DFT results

When AsLa6Se5 (space group C2/m, no. 12) is calculated with r2SCAN+rVV10, the states at the Fermi level is 0.54 per eV per atom.